First-principles data

crystal & symmetry & system & method & remark & result \\
\hline
GaAlBN$_3$ & Cc, No. 9 & point defect Va$_{Al}^{×}$, 36-atom supercell, referenced to the pure elements & DFT (PBEsol) & - & formation energy 8.06 eV \\
ScMnRh$_2$ & P4/mmm, No. 123 & point defect Zr$_{Sc}$, 1-in-8 replacement & DFT-LDA & - & density of states within about 0.4 eV of the Fermi level 0.520 states/eV per atom; spin polarisation near the Fermi level 39.13 %; net spin moment of the cell 34.98 μB; largest spin moment on one atom 3.765 μB \\
UFe2Si2 & I4/mmm & (100) face, 3.9 Å thick film & vdW-DF-cx+SOC & - & density of states within about 0.2 eV of the Fermi level 0.888 states/eV per atom; largest spin moment on one atom 0.000 μB \\
Ta$_3$In & P4/mmm, No. 123 & - & hybrid DFT (HSE06) & - & theoretical band gap 0.00 eV \\
Zr$_2$TaSe$_6$ & P$\bar{1}$, No. 2 & point defect Sb$_{Se}$ (next to 2 Ta and 1 Zr), 1-in-24 replacement & rVV10 & - & substitution energy 1.79 eV \\
In$_2$NAs & Pmc2$_1$, No. 26 & (110) facet, t$_{film}$ = 10.1 Å & r2SCAN+SOC & - & ionization potential 5.18 eV \\
ScBiS$_2$ & P1, No. 1 & point defect H$_{i}^{×}$, simulation box of 32 atoms & DFT-LDA & - & theoretical gap between filled and empty levels 0.000 eV \\
Ca2Ir3Si & R-3m & neutral Ir vacancy, 24-atom cell, from the pure elements & hybrid DFT (HSE06) & doubtful: it includes the strain energy of another functional's geometry & formation energy 1.38 eV \\